DFT results

[optB86b-vdW] InAsTe3 [R3m]: V/N = 29.4 Å3/atom